Simulation summary

- transition state of the gas-phase ligand exchange MoH2Cp2 + TiCl4 → MoHCp2Cl + TiHCl3, on the S = 0 spin surface: ωB97X-D3(BJ) Mo-H distance (breaking bond) 2.11 Å, Mo-H Mayer bond order (breaking bond) 0.15, Ti-Cl distance (breaking bond) 2.35 Å, Ti-Cl Mayer bond order (breaking bond) 0.78, Mo-Cl distance (forming bond) 2.89 Å, Mo-Cl Mayer bond order (forming bond) 0.42